Computed values

a-In–Ga–Zn–O with cation ratio In:Ga:Zn = 3:2:1, 11 O atoms (those within 4 Å of the defect) at an O vacancy (charge +2; the missing O was bonded to 4 In; nearest metals In at 2.4 Å, In at 2.4 Å, In at 2.6 Å, In at 2.7 Å and Ga at 3.3 Å) by r2SCAN meta-GGA (remark: not checked against measurements; a learned potential made the glass; includes a lasting rearrangement of the glass; without the cell's charged background, about 0.2 eV higher per unit of positive charge) -> average initial-state O 1s BE shift vs. the same atoms in the defect-free cell 0.06 eV
amorphous In-Zn-O with In:Zn = 5:1, 12 O atoms (those within 4 Å of the defect) at interstitial H (charge -1; as H on metal; nearest metals In at 1.8 Å, In at 2.1 Å, In at 2.8 Å, In at 3.1 Å and In at 3.2 Å) by r2SCAN meta-GGA (remark: not checked against measurements; a learned potential made the glass; usually not the lowest form at this charge; without the cell's charged background, about 0.2 eV higher per unit of positive charge) -> average initial-state O 1s BE shift vs. the same atoms in the defect-free cell -0.15 eV
a-In–Ga–Zn–O with cation ratio In:Ga:Zn = 2:1:3, 13 O atoms (those within 4 Å of the defect) at interstitial H (charge -1; as H on metal; nearest metals Ga at 1.6 Å, In at 2.1 Å, In at 2.9 Å, Zn at 3.4 Å and Ga at 3.7 Å) by r2SCAN meta-GGA (remark: not checked against measurements; a learned potential made the glass; usually not the lowest form at this charge; includes a lasting rearrangement of the glass; without the cell's charged background, about 0.2 eV higher per unit of positive charge) -> average initial-state O 1s BE shift vs. the same atoms in the defect-free cell -0.12 eV
amorphous Ga-Zn-O with Ga:Zn = 1:1, 12 O atoms (those within 4 Å of the defect) at an O vacancy holding one H (charge +1; as H on metal; the missing O was bonded to 2 Ga and 1 Zn; nearest metals Ga at 1.8 Å, Zn at 2.1 Å, Ga at 2.8 Å, Zn at 2.9 Å and Ga at 3.2 Å) by r2SCAN meta-GGA (remark: not checked against measurements; a learned potential made the glass; without the cell's charged background, about 0.2 eV higher per unit of positive charge) -> average initial-state O 1s BE shift vs. the same atoms in the defect-free cell 0.06 eV
a-In–Ga–Zn–O with cation ratio In:Ga:Zn = 1:4:1, 11 non-hydroxyl O atoms (those within 4 Å of the defect) at interstitial H (charge -1; as a hydroxyl; nearest metals Ga at 2.4 Å, Zn at 2.4 Å, Ga at 2.5 Å, Ga at 2.5 Å and In at 2.8 Å) by r2SCAN meta-GGA (remark: not checked against measurements; a learned potential made the glass; metals trap two of the electrons, and in HSE06 such forms are almost never as stable as charge +1; without the cell's charged background, about 0.2 eV higher per unit of positive charge) -> average initial-state O 1s BE shift vs. the same atoms in the defect-free cell -0.14 eV
amorphous In-Ga-Zn oxide (In:Ga:Zn = 10:1:1), 9 O atoms (those within 4 Å of the defect) at interstitial H (charge -1; as H on metal; nearest metals In at 1.7 Å, In at 2.0 Å, In at 3.1 Å, In at 3.5 Å and Ga at 3.7 Å) by r2SCAN meta-GGA (remark: not checked against measurements; a learned potential made the glass; usually not the lowest form at this charge; without the cell's charged background, about 0.2 eV higher per unit of positive charge) -> average initial-state O 1s BE shift vs. the same atoms in the defect-free cell -0.22 eV
amorphous Ga-Zn-O with Ga:Zn = 1:5, 12 non-hydroxyl O atoms (those within 4 Å of the defect) at interstitial H (charge -1; as a hydroxyl; nearest metals Zn at 2.3 Å, Zn at 2.3 Å, Zn at 2.4 Å, Zn at 2.4 Å and Zn at 2.5 Å) by r2SCAN meta-GGA (remark: not checked against measurements; a learned potential made the glass; it may ionize in a larger cell; metals trap two of the electrons, and in HSE06 such forms are almost never as stable as charge +1; includes a lasting rearrangement of the glass; without the cell's charged background, about 0.2 eV higher per unit of positive charge) -> average initial-state O 1s BE shift vs. the same atoms in the defect-free cell -0.22 eV
amorphous HfO2 on amorphous InGaZnO4, model's 4 O atoms bonded to two Hf, one In and one Zn in the amorphous HfO2 in a stack by PBEsol on HSE06 geometries (remark: atoms' shifts narrowly missed their lab check; one small model of the interface) -> mean O 1s chemical shift (initial state) from the average binding energy in the bulk-like region of the amorphous HfO$_{2}$ 0.32 eV, lowest initial-state O 1s BE shift with respect to the average line position inside the a-HfO$_{2}$ 0.13 eV, highest O 1s core-level BE shift excluding final-state effects, referenced to the mean line inside the amorphous HfO$_{2}$ 0.60 eV